DFT-PBEsol predicts that Sc2O3 in R3m has a lowest zone-center optical phonon frequency (negative if imaginary) of 137.3 cm-1, a direction-averaged optical dielectric constant of 4.726, an orientationally averaged refractive index in the long-wavelength limit of 2.174 and a n_e − n_o of -0.062. Experimentally, Sc2O3 (Ia-3) has an electronic permittivity of 3.96 (square of refractive index) and a refractive index of 1.99.
MACE-MPA-0 (machine-learned potential) predicts that Pb2PNbO6 in Pmm2 has a lowest zone-center optical phonon frequency (negative if imaginary) of -514.3 cm-1.
r2SCAN+rVV10 gives InTe in P-6m2 a lowest zone-center optical phonon frequency (negative if imaginary) of 16.87 cm-1.
optB88-vdW predicts that a 2D form of WMoSe4 has a lowest zone-center optical phonon frequency (negative if imaginary) of 99.30 cm-1.
DFT-PBE gives CdZn2Te3 in I-4m2 a lowest zone-center optical phonon frequency (negative if imaginary) of 40.15 cm-1.
PET-MAD-S 1.6 (machine-learned potential) gives HfSiC2 in P3m1 a lowest zone-center optical phonon frequency (negative if imaginary) of 31.47 cm-1.
SevenNet-l3i5 (machine-learned potential) gives Hf2AlC3 in P-3m1 a lowest zone-center optical phonon frequency (negative if imaginary) of 91.71 cm-1.
PET-OMat-S (machine-learned potential) predicts that Bi3Pb in Cm has a lowest zone-center optical phonon frequency (negative if imaginary) of 43.57 cm-1.
DFT-PBEsol predicts that beta-MoSi2 (biaxial ε_∥ = +1.2%, (0001) plane) has a lowest zone-center optical phonon frequency (negative if imaginary) of 191.1 cm-1.
DFT-PBE gives HfZr2Al in Fm-3m a lowest zone-center optical phonon frequency (negative if imaginary) of 111.9 cm-1.
PET-OMAD-S (machine-learned potential) gives Ga2Al2SbAs3 in P-4m2 a lowest zone-center optical phonon frequency (negative if imaginary) of 59.99 cm-1.
RPBE gives SiGe7 in Pmm2 (+2.25% shear strain between [100] and [010]) a lowest zone-center optical phonon frequency (negative if imaginary) of 72.24 cm-1.
DFT-PBEsol predicts that RuAl2 in I4/mmm (+1% biaxial strain parallel to (001), zero out-of-plane strain) has a lowest zone-center optical phonon frequency (negative if imaginary) of 243.1 cm-1.
DFT-PBEsol predicts that phoenicochroite (CrPb2O5) (+0.8% axial strain in the [100] direction) has a lowest zone-center optical phonon frequency (negative if imaginary) of 33.58 cm-1, a direction-averaged optical dielectric constant of 5.433 and an orientationally averaged refractive index in the long-wavelength limit of 2.331. As measured, unstrained CrPb2O5 (phoenicochroite, C2/m) has a refractive index of 2.65 (at 589 nm, greatest principal value).
RPBE+D3 gives a 2D form of Bi2Te2S (uniaxial strain ε_xx = +3.6%, x ∥ shortest lattice vector) a lowest zone-center optical phonon frequency (negative if imaginary) of 30.45 cm-1.
DFT-PBEsol gives ScInN2 in P4/mmm (+2.4% axial strain in the [110] direction) a lowest zone-center optical phonon frequency (negative if imaginary) of 103.0 cm-1.
MACE-MPA-0 (machine-learned potential) gives D022 NbAl3 (+2.25% biaxial strain parallel to (001), zero out-of-plane strain) a lowest zone-center optical phonon frequency (negative if imaginary) of 167.8 cm-1.
DFT-PBEsol gives MgHgSe2 in P3m1 a lowest zone-center optical phonon frequency (negative if imaginary) of 31.14 cm-1.
SevenNet-0 (machine-learned potential) gives LiInTi2O6 in R3 a lowest zone-center optical phonon frequency (negative if imaginary) of 164.1 cm-1.
DFT-PBE predicts that Pt5InAs in P4/mmm has a lowest zone-center optical phonon frequency (negative if imaginary) of 63.33 cm-1.
SevenNet-l3i5 (machine-learned potential) gives HfZr3Ti2N6 in P-3m1 a lowest zone-center optical phonon frequency (negative if imaginary) of 77.81 cm-1.
MACE-MPA-0+D3(BJ) (machine-learned potential) predicts that SiS2-type BeCl2 (biaxial ε_∥ = -1%, (100) plane) has a lowest zone-center optical phonon frequency (negative if imaginary) of 62.42 cm-1.
DFT (LDA) predicts that In2GaSb2As in Imm2 has a lowest zone-center optical phonon frequency (negative if imaginary) of 37.38 cm-1.
DFT-PBE predicts that chalcopyrite MgSiN2 (at 5 GPa) has a lowest zone-center optical phonon frequency (negative if imaginary) of 298.4 cm-1 and a direction-averaged optical dielectric constant of 4.409.